{"compound": "OH-terminated amorphous SiO₂ (4.1 OH nm⁻²)", "system": "reaction AlMe3 → AlC2H6* + CH3* (AlMe3 = trimethylaluminium), surface cell area 1.45 nm²", "method": "r²SCAN+rVV10", "remark": "one patch of a glass that a learned potential made; the slab has a lower form", "bond distance of the new C-Si bond in the final state [angstrom]": 1.82}
{"compound": "β-Si₃N₄(0001) at a coverage of 6.0 F nm⁻² plus 6.0 NH nm⁻²", "system": "ligand transfer F* + Si(CH3)4 → CH3* + SiF(CH3)3, which hands CH3 to a top Si atom (originally bonded to 3 N and 1 F), 1.50 nm² supercell", "method": "r²SCAN+rVV10", "length of the C–Si bond formed in the reaction, in the product geometry [angstrom]": 1.86}